| Compound | Space group | System | Theory | Remark | Result |
|---|---|---|---|---|---|
| BaSrAl4 | F-43m, cubic | La replacing Sr, 1/4 substitution | HSE06 hybrid DFT | - | density of states within about 0.4 eV of the Fermi level 0.425 states/eV per atom |
| CrFeIr2 | Pmm2, orthorhombic | - | rev-vdW-DF2 | - | density of states within about 0.4 eV of the Fermi level 0.967 states/eV per atom |
| Ta3NbSe3S3 | Pm, monoclinic | - | r2SCAN meta-GGA | - | density of states within about 0.4 eV of the Fermi level 0.405 states/eV per atom; shear modulus (Hill average) 48.69 GPa; Young's modulus (Hill average) 120.6 GPa; energy of mixing from Nb4Se3S3 and Ta4Se3S3 in the Pm structure -6.265 meV/atom; Poisson's ratio (Hill average) 0.239; longitudinal speed of sound in a polycrystal 4.125 km/s |
| TaNb3N4 | Pmm2, orthorhombic | vanadium replacing Nb (site 2 of 3), V doping level: 8.33% | r2SCAN meta-GGA | - | density of states within about 0.4 eV of the Fermi level 0.195 states/eV per atom |
| ZrPd9Au2 | P4/mmm, tetragonal | Cu replacing Au, 1/4 substitution | HSE06 hybrid DFT | - | density of states within about 0.4 eV of the Fermi level 0.531 states/eV per atom |
| HfZrCGe | P-6m2, hexagonal | neutral Zr vacancy defect, calculated in a cell of 32 atoms | TM | - | density of states within about 0.4 eV of the Fermi level 0.313 states/eV per atom |
| Mn2Ga2S5 | P-3m1, trigonal | neutral Ga vacancy defect, calculated in a cell of 36 atoms | rVV10 | not the ground state; doubtful: the moment doesn't fit the electron count, so bands are partly filled on this k-mesh | density of states within about 0.4 eV of the Fermi level 0.338 states/eV per atom; spin polarisation near the Fermi level 34.31 %; net spin moment of the cell 36.25 μB; largest spin moment on one atom 4.215 μB |
| LaY5Al4 | P4/mmm, tetragonal | neutral Al vacancy defect (site 1 of 2), calculated in a cell of 40 atoms | DFT (PBEsol) | - | density of states within about 0.4 eV of the Fermi level 0.710 states/eV per atom |